hexagonal Rb$_{4}$PBr [P$\bar{6}$m2] | PET-MAD-S 1.6 (machine-learned potential) | lowest optical-branch frequency at the BZ center (negative for an imaginary mode): 16.74 cm⁻¹